First-principles data

Within AM05, B₂MnTi₂ (Cmmm, orthorhombic) (remark: doubtful: it includes the strain energy of another functional's geometry) is found to have a formation energy of -0.78 eV/atom. Al₃As₂Ga₄N₅ (Cm, monoclinic) was studied in r2SCAN, where its formation energy equals -0.60 eV/atom. Within LDA, Au₂CdSSe₂SiTe (Cm, monoclinic) (remark: doubtful: it relaxed to a cell whose proportions differ from the given one's by over 8%) is found to have a formation energy of -0.14 eV/atom. Ga₂Ni₃W (P4/mmm, tetragonal) was studied in HSE06, where its formation energy equals -0.21 eV/atom. Within r2SCAN, ClHLu (R-3m, rhombohedral) (remark: doubtful: it includes the strain energy of another functional's geometry) is found to have a formation energy of -1.57 eV/atom. SrAg5In (I-4m2) was studied in HSE06 (remark: doubtful: it includes the strain energy of another functional's geometry), where its formation energy equals -0.20 eV/atom. La3YSc2Se3S3 (Cm) was studied in r2SCAN, where its formation energy equals -2.19 eV/atom. Within r²SCAN+D3(BJ)-ATM, AlAsNa₃P (C2/m, monoclinic) is found to have a formation energy of -0.66 eV/atom. ordered NbSe₀.₇₅S₁.₂₅ (Cm, monoclinic) was studied in HSE06+D3(BJ), where its formation energy equals -1.11 eV/atom. Ag₂AlSr (R3m, rhombohedral) was studied in HSE06, where its formation energy equals -0.18 eV/atom. SbSc₂Se (R-3m, rhombohedral) was studied in PBEsol, where its formation energy equals -1.33 eV/atom. Al₄CuTi₅ (P4/mmm, tetragonal) was studied in r2SCAN, where its formation energy equals -0.38 eV/atom.